First-principles data

Within Boltzmann equation in the hybrid HSE06, with Sr's mass set to 9, CaFe2O4-type SrY₂O₄ (temperature: 300, mass of: Sr, mass: 9.0) is found to have a coherence fraction κ_C/κ_L at room temperature (HSE06 phonon BTE, one element's mass changed) of 9.49 %, a four-phonon scattering fraction for heat-carrying phonons at room temperature (BTE, HSE06, one element's mass changed) of 10.9 %, a median mean free path for heat conduction at room temperature from the phonon Boltzmann equation with HSE06 and a modified mass for one element of 17.1 nm, a lattice thermal conductivity along the a axis at room temperature from the Boltzmann transport equation using HSE06, with the mass of one element altered of 3.36 W m-1 K-1, a κ_L along b at room temperature (BTE, HSE06, one element's mass modified) of 9.04 W m-1 K-1 and a c-axis lattice thermal conductivity κ_l at room temperature from Boltzmann transport with the HSE06 hybrid functional and a modified mass for one element of 3.19 W m-1 K-1.

Within Boltzmann equation in the hybrid HSE06, with Zn's mass set to 111, ZnBeTe₂ (space group I4̄2d, #122) (temperature: 300, mass of: Zn, mass: 111.0) is found to have a coherence fraction κ_C/κ_L at room temperature (HSE06 phonon BTE, one element's mass changed) of 1.09 %, a four-phonon scattering fraction for heat-carrying phonons at room temperature (BTE, HSE06, one element's mass changed) of 9.1 %, a median mean free path for heat conduction at room temperature from the phonon Boltzmann equation with HSE06 and a modified mass for one element of 185.6 nm, a lattice thermal conductivity along the a axis at room temperature from the Boltzmann transport equation using HSE06, with the mass of one element altered of 11.15 W m-1 K-1, a κ_L along b at room temperature (BTE, HSE06, one element's mass modified) of 11.15 W m-1 K-1 and a c-axis lattice thermal conductivity κ_l at room temperature from Boltzmann transport with the HSE06 hybrid functional and a modified mass for one element of 10.59 W m-1 K-1.

Within Boltzmann equation in the hybrid HSE06, with Lu's mass set to 27, Lu₂TiO₅ (space group Ama2, #40) (temperature: 300, mass of: Lu, mass: 27.0) is found to have a coherence fraction κ_C/κ_L at room temperature (HSE06 phonon BTE, one element's mass changed) of 12.02 %, a four-phonon scattering fraction for heat-carrying phonons at room temperature (BTE, HSE06, one element's mass changed) of 10.6 %, a median mean free path for heat conduction at room temperature from the phonon Boltzmann equation with HSE06 and a modified mass for one element of 46.6 nm, a lattice thermal conductivity along the a axis at room temperature from the Boltzmann transport equation using HSE06, with the mass of one element altered of 8.00 W m-1 K-1, a κ_L along b at room temperature (BTE, HSE06, one element's mass modified) of 5.69 W m-1 K-1 and a c-axis lattice thermal conductivity κ_l at room temperature from Boltzmann transport with the HSE06 hybrid functional and a modified mass for one element of 5.43 W m-1 K-1.

YWB4 (space group Pbam) (temperature: 300, mass of: B, mass: 32.0) was studied in Boltzmann equation in the hybrid HSE06, with B's mass set to 32, where its coherence fraction κ_C/κ_L at room temperature (HSE06 phonon BTE, one element's mass changed) equals 0.89 %, its four-phonon scattering fraction for heat-carrying phonons at room temperature (BTE, HSE06, one element's mass changed) equals 1.0 %, its median mean free path for heat conduction at room temperature from the phonon Boltzmann equation with HSE06 and a modified mass for one element equals 123.2 nm, its lattice thermal conductivity along the a axis at room temperature from the Boltzmann transport equation using HSE06, with the mass of one element altered equals 23.42 W m-1 K-1, its κ_L along b at room temperature (BTE, HSE06, one element's mass modified) equals 20.34 W m-1 K-1 and its c-axis lattice thermal conductivity κ_l at room temperature from Boltzmann transport with the HSE06 hybrid functional and a modified mass for one element equals 28.08 W m-1 K-1.

MgZrO₃ (space group R3̄, #148) (temperature: 300, mass of: Zr, mass: 118.7) was studied in Boltzmann equation in the hybrid HSE06, with Zr's mass set to 118.7, where its coherence fraction κ_C/κ_L at room temperature (HSE06 phonon BTE, one element's mass changed) equals 4.95 %, its four-phonon scattering fraction for heat-carrying phonons at room temperature (BTE, HSE06, one element's mass changed) equals 4.5 %, its median mean free path for heat conduction at room temperature from the phonon Boltzmann equation with HSE06 and a modified mass for one element equals 60.0 nm, its lattice thermal conductivity along the a axis at room temperature from the Boltzmann transport equation using HSE06, with the mass of one element altered equals 8.00 W m-1 K-1, its κ_L along b at room temperature (BTE, HSE06, one element's mass modified) equals 8.00 W m-1 K-1 and its c-axis lattice thermal conductivity κ_l at room temperature from Boltzmann transport with the HSE06 hybrid functional and a modified mass for one element equals 7.93 W m-1 K-1.

Within Boltzmann equation in the hybrid HSE06, with S's mass set to 127.6, Tb2TeS2 (space group Pnma) (temperature: 300, mass of: S, mass: 127.6) is found to have a coherence fraction κ_C/κ_L at room temperature (HSE06 phonon BTE, one element's mass changed) of 15.29 %, a four-phonon scattering fraction for heat-carrying phonons at room temperature (BTE, HSE06, one element's mass changed) of 9.0 %, a median mean free path for heat conduction at room temperature from the phonon Boltzmann equation with HSE06 and a modified mass for one element of 6.6 nm, a lattice thermal conductivity along the a axis at room temperature from the Boltzmann transport equation using HSE06, with the mass of one element altered of 1.16 W m-1 K-1, a κ_L along b at room temperature (BTE, HSE06, one element's mass modified) of 2.09 W m-1 K-1 and a c-axis lattice thermal conductivity κ_l at room temperature from Boltzmann transport with the HSE06 hybrid functional and a modified mass for one element of 1.35 W m-1 K-1.

Within Boltzmann equation in the hybrid HSE06, with Nb's mass set to 45, CaNb₂O₄ (space group Pbcm, #57) (temperature: 300, mass of: Nb, mass: 45.0) is found to have a coherence fraction κ_C/κ_L at room temperature (HSE06 phonon BTE, one element's mass changed) of 2.06 %, a four-phonon scattering fraction for heat-carrying phonons at room temperature (BTE, HSE06, one element's mass changed) of 3.6 %, a median mean free path for heat conduction at room temperature from the phonon Boltzmann equation with HSE06 and a modified mass for one element of 40.0 nm, a lattice thermal conductivity along the a axis at room temperature from the Boltzmann transport equation using HSE06, with the mass of one element altered of 31.84 W m-1 K-1, a κ_L along b at room temperature (BTE, HSE06, one element's mass modified) of 11.06 W m-1 K-1 and a c-axis lattice thermal conductivity κ_l at room temperature from Boltzmann transport with the HSE06 hybrid functional and a modified mass for one element of 28.67 W m-1 K-1.

RuGa2 (space group Fddd) (temperature: 300, grain: 20, mass of: Ga, mass: 16.0) was studied in Boltzmann equation in the hybrid HSE06, with Ga's mass set to 16, where its coherence fraction κ_C/κ_L at room temperature (HSE06 phonon BTE, one element's mass changed) equals 2.50 %, its four-phonon scattering fraction for heat-carrying phonons at room temperature (BTE, HSE06, one element's mass changed) equals 4.2 %, its median mean free path for heat conduction at room temperature from the phonon Boltzmann equation with HSE06 and a modified mass for one element equals 47.9 nm, its lattice thermal conductivity along the a axis at room temperature from the Boltzmann transport equation using HSE06, with the mass of one element altered equals 11.81 W m-1 K-1, its κ_L along b at room temperature (BTE, HSE06, one element's mass modified) equals 11.47 W m-1 K-1 and its c-axis lattice thermal conductivity κ_l at room temperature from Boltzmann transport with the HSE06 hybrid functional and a modified mass for one element equals 17.40 W m-1 K-1.

PbGe(BO₃)₂ (space group R3̄, #148) (temperature: 300, mass of: Pb, mass: 87.6) was studied in Boltzmann equation in the hybrid HSE06, with Pb's mass set to 87.6, where its coherence fraction κ_C/κ_L at room temperature (HSE06 phonon BTE, one element's mass changed) equals 5.17 %, its four-phonon scattering fraction for heat-carrying phonons at room temperature (BTE, HSE06, one element's mass changed) equals 15.1 %, its median mean free path for heat conduction at room temperature from the phonon Boltzmann equation with HSE06 and a modified mass for one element equals 22.7 nm, its lattice thermal conductivity along the a axis at room temperature from the Boltzmann transport equation using HSE06, with the mass of one element altered equals 6.78 W m-1 K-1, its κ_L along b at room temperature (BTE, HSE06, one element's mass modified) equals 6.78 W m-1 K-1 and its c-axis lattice thermal conductivity κ_l at room temperature from Boltzmann transport with the HSE06 hybrid functional and a modified mass for one element equals 3.36 W m-1 K-1.

LaSF (space group P4/nmm) (temperature: 300, grain: 20, mass of: S, mass: 127.6) was studied in Boltzmann equation in the hybrid HSE06, with S's mass set to 127.6, where its coherence fraction κ_C/κ_L at room temperature (HSE06 phonon BTE, one element's mass changed) equals 3.37 %, its four-phonon scattering fraction for heat-carrying phonons at room temperature (BTE, HSE06, one element's mass changed) equals 8.2 %, its median mean free path for heat conduction at room temperature from the phonon Boltzmann equation with HSE06 and a modified mass for one element equals 12.4 nm, its lattice thermal conductivity along the a axis at room temperature from the Boltzmann transport equation using HSE06, with the mass of one element altered equals 4.57 W m-1 K-1, its κ_L along b at room temperature (BTE, HSE06, one element's mass modified) equals 4.57 W m-1 K-1 and its c-axis lattice thermal conductivity κ_l at room temperature from Boltzmann transport with the HSE06 hybrid functional and a modified mass for one element equals 3.62 W m-1 K-1.

Rh₂UO₆ (space group P4₂/mnm, #136) (temperature: 300, mass of: O, mass: 64.0) was studied in Boltzmann equation in the hybrid HSE06, with O's mass set to 64, where its coherence fraction κ_C/κ_L at room temperature (HSE06 phonon BTE, one element's mass changed) equals 1.69 %, its four-phonon scattering fraction for heat-carrying phonons at room temperature (BTE, HSE06, one element's mass changed) equals 4.0 %, its median mean free path for heat conduction at room temperature from the phonon Boltzmann equation with HSE06 and a modified mass for one element equals 63.3 nm, its lattice thermal conductivity along the a axis at room temperature from the Boltzmann transport equation using HSE06, with the mass of one element altered equals 16.82 W m-1 K-1, its κ_L along b at room temperature (BTE, HSE06, one element's mass modified) equals 16.82 W m-1 K-1 and its c-axis lattice thermal conductivity κ_l at room temperature from Boltzmann transport with the HSE06 hybrid functional and a modified mass for one element equals 22.35 W m-1 K-1.

Within Boltzmann equation in the hybrid HSE06, with Ti's mass set to 16, Sc2TiO5 (space group Cmc21) (temperature: 300, mass of: Ti, mass: 16.0) is found to have a coherence fraction κ_C/κ_L at room temperature (HSE06 phonon BTE, one element's mass changed) of 6.09 %, a four-phonon scattering fraction for heat-carrying phonons at room temperature (BTE, HSE06, one element's mass changed) of 8.8 %, a median mean free path for heat conduction at room temperature from the phonon Boltzmann equation with HSE06 and a modified mass for one element of 47.2 nm, a lattice thermal conductivity along the a axis at room temperature from the Boltzmann transport equation using HSE06, with the mass of one element altered of 10.58 W m-1 K-1, a κ_L along b at room temperature (BTE, HSE06, one element's mass modified) of 8.20 W m-1 K-1 and a c-axis lattice thermal conductivity κ_l at room temperature from Boltzmann transport with the HSE06 hybrid functional and a modified mass for one element of 10.55 W m-1 K-1.

Within Boltzmann equation in the hybrid HSE06, with Ba's mass set to 207.2, scheelite-type BaMoO₄ (space group I4₁/a, #88) (temperature: 300, mass of: Ba, mass: 207.2) is found to have a coherence fraction κ_C/κ_L at room temperature (HSE06 phonon BTE, one element's mass changed) of 10.54 %, a four-phonon scattering fraction for heat-carrying phonons at room temperature (BTE, HSE06, one element's mass changed) of 11.4 %, a median mean free path for heat conduction at room temperature from the phonon Boltzmann equation with HSE06 and a modified mass for one element of 13.3 nm, a lattice thermal conductivity along the a axis at room temperature from the Boltzmann transport equation using HSE06, with the mass of one element altered of 2.05 W m-1 K-1, a κ_L along b at room temperature (BTE, HSE06, one element's mass modified) of 2.05 W m-1 K-1 and a c-axis lattice thermal conductivity κ_l at room temperature from Boltzmann transport with the HSE06 hybrid functional and a modified mass for one element of 1.73 W m-1 K-1.

Within Boltzmann equation in the hybrid HSE06, with Se's mass set to 32.1, Cu2CdSnSe3S (space group Cm) (temperature: 300, mass of: Se, mass: 32.1) is found to have a coherence fraction κ_C/κ_L at room temperature (HSE06 phonon BTE, one element's mass changed) of 1.69 %, a four-phonon scattering fraction for heat-carrying phonons at room temperature (BTE, HSE06, one element's mass changed) of 22.1 %, a median mean free path for heat conduction at room temperature from the phonon Boltzmann equation with HSE06 and a modified mass for one element of 175.9 nm, a lattice thermal conductivity along the a axis at room temperature from the Boltzmann transport equation using HSE06, with the mass of one element altered of 6.44 W m-1 K-1, a κ_L along b at room temperature (BTE, HSE06, one element's mass modified) of 5.87 W m-1 K-1 and a c-axis lattice thermal conductivity κ_l at room temperature from Boltzmann transport with the HSE06 hybrid functional and a modified mass for one element of 5.93 W m-1 K-1.

beta-PtO₂ (temperature: 300, grain: 20, mass of: O, mass: 64.0) was studied in Boltzmann equation in the hybrid HSE06, with O's mass set to 64, where its coherence fraction κ_C/κ_L at room temperature (HSE06 phonon BTE, one element's mass changed) equals 0.54 %, its four-phonon scattering fraction for heat-carrying phonons at room temperature (BTE, HSE06, one element's mass changed) equals 5.0 %, its median mean free path for heat conduction at room temperature from the phonon Boltzmann equation with HSE06 and a modified mass for one element equals 46.4 nm, its lattice thermal conductivity along the a axis at room temperature from the Boltzmann transport equation using HSE06, with the mass of one element altered equals 21.80 W m-1 K-1, its κ_L along b at room temperature (BTE, HSE06, one element's mass modified) equals 21.96 W m-1 K-1 and its c-axis lattice thermal conductivity κ_l at room temperature from Boltzmann transport with the HSE06 hybrid functional and a modified mass for one element equals 34.87 W m-1 K-1.

Sc₄Zr₃O₁₂ (space group P1̄, #2) (temperature: 300, mass of: Sc, mass: 91.2) was studied in Boltzmann equation in the hybrid HSE06, with Sc's mass set to 91.2, where its coherence fraction κ_C/κ_L at room temperature (HSE06 phonon BTE, one element's mass changed) equals 27.24 %, its four-phonon scattering fraction for heat-carrying phonons at room temperature (BTE, HSE06, one element's mass changed) equals 13.1 %, its median mean free path for heat conduction at room temperature from the phonon Boltzmann equation with HSE06 and a modified mass for one element equals 42.3 nm, its lattice thermal conductivity along the a axis at room temperature from the Boltzmann transport equation using HSE06, with the mass of one element altered equals 2.99 W m-1 K-1, its κ_L along b at room temperature (BTE, HSE06, one element's mass modified) equals 3.36 W m-1 K-1 and its c-axis lattice thermal conductivity κ_l at room temperature from Boltzmann transport with the HSE06 hybrid functional and a modified mass for one element equals 3.11 W m-1 K-1.